First-principles data

Q: What does r2SCAN give for Au₂SnSb [Pmn2₁, no. 31]?
A: The magnetization M is 0.00 μ_B/atom.